DFT results

[DFT (LDA)] NaAlVO4 [I-4]: magnetic moment per atom = 0.14 Bohr magnetons per atom